DFT results

DFT-r2SCAN gives the point defect W<sub>Zn</sub> in zinc-blende ZnS [F-43m, cubic] (remark: this charge state isn't settled) a Bader charge of the W atom in charge state +1 of 1.41 e.